## clean Ru(0001), surface Ru atom (bonded to 9 Ru, and to Hf of the adsorbate; level with the adsorbate-free surface's top heavy atom) beside the adsorbed product of the step Hf(NMe2)4 → Hf(NMe2)3* + NMe2*, surface concentration Γ = 0.99 nm⁻²
r2SCAN ΔSCF on r2SCAN+rVV10 geometries results
remark: its lab check passed, but had no case like this; the product may have lower forms
Ru 3d5/2 core-electron binding energy (CEBE) from E_F on a scale anchored to one measured line: 279.54 eV
ΔBE(Ru 3d5/2) vs. the substrate peak: -0.45 eV
Ru 3d5/2 BE shift from the substrate line (initial-state part only): -0.47 eV
screening component of the substrate-referenced ruthenium 3d5/2 binding-energy shift: 0.02 eV

## Ge–Ge bond cleavage in the SiGe cluster model GeH(SiH3)2-GeH3 by HF2⁻ in aqueous solution, extra explicit H2O: 3, etchant: 1 mol/L, pathway: direct, no adduct
PBE0-D3(BJ)/SMD//B3LYP-D4 results
remark: this method missed its lab check
ΔG_RC relative to isolated reactants (T = 25 °C): 29.6 kJ mol⁻¹
ΔG‡ of the first step (concerted Ge–F formation and Ge–Ge cleavage) measured from the separated reactants at 25 °C: 173.0 kJ mol⁻¹
G_rel of the intermediate after bond scission and attachment of a new group to the center (25 °C, reference: separated reactants): 154.0 kJ mol⁻¹
ΔG(separated reactants → product complex) at 25 °C: 66.8 kJ mol⁻¹

## gaseous TiF3Cl, name: chlorotrifluorotitanium
binary-encounter-Bethe (BEB) theory on Hartree-Fock orbitals with an ωB97M-V threshold results
remark: not checked against measurements; Hartree-Fock's electronic state may differ from DFT's
σ_ion (total, electron impact, 200 eV): 7.24 Å²
σ_ion (total, electron impact, 500 eV): 4.67 Å²
σ_ion (total, electron impact, 1000 eV): 2.95 Å²

## cubic diamond (C), Cu_{C}, defect density 1e20 cm-3, -1 charge state, 2 unpaired spins, electron-phonon scattering not included
PBEsol (partly with r2SCAN force constants) + T-matrix and Boltzmann transport results
remark: the same calculation in r2SCAN missed its lab check on dopants that give free carriers; leaves out scattering by the defect's spin or reorientation; rough, as its spin state depends on the k-points
average phonon-defect relaxation rate 1/τ at 4 THz, force-constant change only: 3.9 ns⁻¹
average phonon-defect relaxation rate 1/τ at 6 THz, force-constant change only: 35 ns⁻¹
average phonon-defect relaxation rate 1/τ at 8 THz, force-constant change only: 230 ns⁻¹
average phonon-defect relaxation rate 1/τ at 12 THz, force-constant change only: 220 ns⁻¹
average phonon-defect relaxation rate 1/τ at 16 THz, force-constant change only: 180 ns⁻¹
average phonon-defect relaxation rate 1/τ at 24 THz, force-constant change only: 99 ns⁻¹

## fluorinated (-111)-oriented slab of monoclinic ZrO2 with 18.0 × 10¹⁴ fluorine atoms per cm², ligand transfer F* + AlCl(CH3)2 → Cl* + AlF(CH3)2, which hands Cl to a top Zr atom (originally bonded to 5 F and 3 O), 1.33 nm² slab cell
r2SCAN+rVV10 results
remark: other bonds change too; the product has a lower form; the starting site has a lower form; the surface is metastable, as it has a lower form
r(Cl–Zr) for the newly formed bond, product: 2.60 Å

## α-AlF3 [R-3c], Be_{Al}
r2SCAN results
Q_Bader(Be), q = -1: 1.83 e

## HfSiO4 [I41/amd], C_{Si}
HSE06 results
remark: the host's gap may be too narrow
charge-state transition level (0/-2) referenced to the VBM: 5.61 eV
charge-state transition level (0/-2) under the CBM: 1.60 eV

## monoclinic HfO2 [P21/c], C_{i}, spin-polarized, total moment 1 μB at charge state -3 and 0 μB at charge state -4, not the lowest-energy structure but a metastable one at charge state -3
r2SCAN results
remark: one charge is never the lowest (negative U); the same atoms are lower as another defect; such barriers missed their lab check, and real ones can be far lower
E_b,n (classical, CC diagram, q = -3 before capture): 0.01 eV
E_b (Marcus), electron capture, q = -3: 0.01 eV